First-principles data

Within GGA-PBEsol, ordered Hf0.5Ti0.5C (Pmmn) is found to have a B_0 of 254 GPa.
Within GGA-PBEsol, AuPbSb (F-43m) is found to have a B_0 of 73 GPa.
Within GGA-PBEsol, CaScTaAu2 (I-4m2) is found to have a B_0 of 91 GPa.
Within PET-OMat-S (machine-learned potential), PdNiB2 (Pmn21) is found to have a B_0 of 217 GPa.
LiCd2InSe4 (I-42m) was studied in GGA-PBEsol, where its B_0 equals 41 GPa.
Within GGA-PBEsol, HfMn3CuZn (R3m) is found to have a B_0 of 200 GPa.
Within HSE06+D3(BJ), ZrSn2Se6 (P-3m1) is found to have a B_0 of 41 GPa.
Within rVV10, Hg4SiGe3Te4 (P3m1) is found to have a B_0 of 22 GPa.